When Cl on S's site in SnSeS (P3m1) is calculated with derived from HSE06, and from the study of a defect (r2SCAN+rVV10, against HSE06's band edges, with one trapped carrier's self-interaction removed), the ionised-donor formation energy ΔE_f at the CB minimum is 0.92 eV.

We ran derived from HSE06, and from a hydrogen-like model (on r2SCAN's band mass), and from the study of a defect (r2SCAN, against HSE06's band edges) on Cl on S's site in Na2PbS2 (P-3m1) and found that its ionised-donor formation energy ΔE_f at the CB minimum is 1.17 eV.

When substitutional indium on the cadmium site (InCd) in LiCu₄Cd₁₀Ga₅S₂₀ (P2) is calculated with derived from HSE06, and from a hydrogen-like model (on r2SCAN's band mass), and from the study of a defect (r2SCAN, against HSE06's band edges), the ionised-donor formation energy ΔE_f at the CB minimum is -0.41 eV.

We ran derived from HSE06, and from a hydrogen-like model (on r2SCAN's band mass), and from the study of a defect (r2SCAN, against HSE06's band edges) on Cl on S's site in Cd4SeS3 (Pmn21) and found that its ionised-donor formation energy ΔE_f at the CB minimum is 0.73 eV.